Calculated properties

short-circuited CoSi₂/o-Hf₀.₅Zr₀.₅O₂/CoSi₂ heterostructure (polar Pca2_1 phase, Si-terminated electrodes, all layers (001)-oriented), 8 cation planes thick, ordered alloy, fluorite-type CoSi2 strained to fit the film, abrupt single-domain model, polarization counted from cubic fluorite, with 1 O removed for each outermost cation at its top interface, polarized away from the top interface by r²SCAN+rVV10 (remark: not checked against measurements; the electrode is strained by up to 5.1%) → change in conduction band offset at the top electrode relative to the stoichiometric interface -0.04 eV
SiBr₃Cl(ads) → SiBr₂Cl(ads) + Br(ads) on Si-terminated NbSi₂(101̄2) by RPBE//rev-vdW-DF2 (remark: the reactant is unbound in this method, so this means little) → forward barrier E_a,fwd, referenced to the adsorbed reactant 0.55 eV
amorphous In-Ga-Zn-O (In:Ga:Zn = 3:1:2), In atom (bonded to 5 O; 3.13 Å from the defect) at an O vacancy (charge +2; the missing O was bonded to 1 In, 1 Ga and 2 Zn; nearest metals Zn at 2.6 Å, Zn at 2.9 Å, Ga at 3.1 Å, In at 3.1 Å and In at 3.4 Å) by DFT (r2SCAN) (remark: such values missed their lab check, which had only other elements; a learned potential made the glass; includes a lasting rearrangement of the glass) → ¹¹⁵In NMR quadrupolar coupling parameter C_Q 348 MHz, quadrupolar asymmetry 0.61
polar orthorhombic (Pca21) ZrO2 with Si on 6.25% of the cation sites, (001) film at -1% biaxial strain, one quasi-random Zr30Si2O64 cell by HSE06 on r²SCAN+rVV10 geometries (remark: not checked against measurements) → calculated energy gap (counting any defect levels) 5.36 eV
dried amorphous SiO2, with strained, exposed Si and 1.4 free OH per nm², BCl3 adsorbed, 1.45 nm² cell by transition-state theory on optB88-vdW//r²SCAN+rVV10 (remark: not checked against measurements; one patch of a glass that a learned potential made; the slab has a lower form) → Arrhenius E_des for intact molecular desorption at 250 °C 0.49 eV, lg(k_des/s⁻¹), molecular desorption, T = 150 °C 10.9, lg(k_des/s⁻¹), molecular desorption, T = 250 °C 12.0, lg(k_des/s⁻¹), molecular desorption, T = 350 °C 12.8
aqueous ligand substitution [MoF₃(H₂O)₃] + F⁻ → [MoF₄(H₂O)₂]⁻ + H₂O by LC-ωPBE-D3(BJ)/SMD//B3LYP-D4 with no outer waters (remark: the same calculation in ωB97M-V/SMD missed its lab check; the method's mean absolute error on like measurements is 8.8 log units) → base-10 logarithm of the binding constant K at 25 °C 12.7
gaseous bis(1-dimethylamino-2-methyl-2-propoxo)germanium (Ge(dmamp)2), N atom (bonded to 3 C and Ge), isolated molecule by PBEsol ΔSCF on r²SCAN+rVV10 geometries → N 1s BE (vs. E_vac, one-point calibration to experiment) 405.12 eV, N 1s chemical shift referenced to the nitrogen atom bonded to 3 H in the free NH₃ molecule -0.40 eV
Rh in Fm3̄m, substrate-free layer, 0.76 nm thick, parallel to the (100) plane, 4 atomic layers, with 6.9 O atoms/nm² adsorbed in an ordered layer on the top face, 300 K, current along [001] by RPBE on rescaled r²SCAN geometries (remark: not checked against measurements) → conductance per unit width in the ballistic limit (Fermi energy shifted by -0.2 eV) 14.8 G₀/nm, conductance per unit width in the ballistic limit (Fermi energy shifted by -0.1 eV) 13.5 G₀/nm, conductance per unit width in the ballistic limit (Fermi energy shifted by +0.1 eV) 14.8 G₀/nm, conductance per unit width in the ballistic limit (Fermi energy shifted by +0.2 eV) 13.2 G₀/nm
*CH₃N(C)CH₂CH₂N(CH₃)CH₃ → *CH₃N(C)CH₂CH₂N(CH₂)CH₃ + *H on the Al/Ni-terminated NiAl(110) facet by optB88-vdW//rev-vdW-DF2 (remark: the same calculation in rev-vdW-DF2 missed its lab check) → forward barrier E_a,fwd, referenced to the adsorbed reactant 1.54 eV
TiSi₂ in Cmcm, B interstitial (Bᵢ) by DFT (r2SCAN) → point-defect relaxation volume from a 216-site supercell calculation 12.8 Å3, shortest defect–Si distance 1.93 Å, Bader charge of the B defect atom -2.35 e
unsupported 6-cation-layer (100) slab cleaved from ferroelectric o-Hf₀.₅Zr₀.₅O₂ (Pca21), polar axis c, Hf and Zr in alternate planes, with 1 × (O replaced by NH) on each face per 26 Å² cell by one-shot HSE06 on r²SCAN+rVV10 orbitals and geometries (remark: this method missed its lab check; sensitive to the arrangement of H; the k-mesh can miss a band edge) → bulk-referenced ionization potential of the positively polarized surface 7.47 eV, bulk-referenced IP on the negative side of the polarization 7.69 eV
Hf₀.₅Zr₀.₅O₂:Al (Pca2₁, 6.25% cation-site substitution, 1.56% of O sites vacant for charge balance), (001) film at +2% biaxial strain, one quasi-random Hf15Zr15Al2O63 cell, uniform polarization reversal through the tetragonal structure by r²SCAN+rVV10 (remark: not checked against measurements; the tetragonal structure is distorted) → energy difference between the reversed and initial states at fixed dopant positions 30.9 meV per formula unit, ½ΔP on switching, c-axis component 34.9 μC/cm²